hcp Ru in P63/mmc, (0001) surface, 10.7 Å film / LDA+SOC / density of states within about 0.2 eV of the Fermi level: 1.208 states/eV per atom
Nb2InC MAX phase in P63/mmc, neutral C-on-In antisite, 32-atom cell, from the pure elements / r²SCAN (remark: doubtful: it includes the strain energy of another functional's geometry) / formation energy: 3.20 eV